DFT results

orthorhombic perovskite ScYO₃ | G0W0@r2SCAN | electrons' onset of fast impact ionisation by G0W0 9.4 eV | holes' onset of fast impact ionisation by G0W0 15.9 eV | lifetime of electrons 15 eV above the conduction bottom by G0W0 0.80 fs | calculated band gap by G0W0, as the ionisation rates use it 7.15 eV; vs experiment: ScYO3 (amorphous): band gap = 6.0 eV (film)
Be₃MgPo₂Te₂ in Pmm2 | G0W0@r2SCAN | electrons' onset of fast impact ionisation by G0W0 6.4 eV | holes' onset of fast impact ionisation by G0W0 11.1 eV | lifetime of electrons 15 eV above the conduction bottom by G0W0 0.54 fs | calculated band gap by G0W0, as the ionisation rates use it 2.75 eV